Calculated properties

When the 119Sn nuclear gamma resonance (NGR) spectrum of Co2 Sc4 Sn5 [P2/m, #10] is calculated with DFT (r2SCAN), the site-averaged isomer shift δIS (CaSnO₃ or SnO₂ reference) is 2.06 mm/s. We ran DFT (r2SCAN) on the 119Sn nuclear gamma resonance (NGR) spectrum of Au1 S2 Se1 Sn4 [P2/m, #10] and found that its site-averaged isomer shift δIS (CaSnO₃ or SnO₂ reference) is 3.23 mm/s. We ran DFT (r2SCAN) on the 119Sn nuclear gamma resonance (NGR) spectrum of Ba2 Rh1 Sn2 [C2/m, #12] and found that its site-averaged isomer shift δIS (CaSnO₃ or SnO₂ reference) is 1.99 mm/s. We ran DFT (r2SCAN) on the 119Sn Mössbauer spectrum of LaPtAuSn2 [P21/m] and found that its site-averaged isomer shift δIS (CaSnO₃ or SnO₂ reference) is 1.66 mm/s.